Simulation summary

* cotunnite-type barium bromide chloride: HSE06 calculated smallest valence-to-conduction band separation at the same k-point 5.61 eV
* monocalcium aluminate in R3m: r²SCAN calculated smallest valence-to-conduction band separation at the same k-point 3.47 eV
* MgThSe3 in Pnma: HSE06 calculated smallest valence-to-conduction band separation at the same k-point 2.41 eV
* schiavinatoite (NbBO4): r2SCAN+rVV10 calculated smallest valence-to-conduction band separation at the same k-point 3.18 eV